Within rev-vdW-DF2, the band of the Si-O stretch of OH bonded to Si (mixed with the motion of the slab's own bonds; the higher in wavenumber of 2 such; 2 modes per cell) at the reacting site before the step O-HfCl3* + N2H4 → O-HfCl2(NHNH2)* + HCl (earlier: HfCl4 binds at O-H and loses Cl as HCl) on (101) surface of α-cristobalite SiO₂ with 4.9 Q³ silanols/nm² (1.6 nm² surface cell) (remark: such values missed their lab check in r2SCAN+rVV10) is found to have a harmonic vibrational frequency (intensity-weighted average) of 958 cm^-1.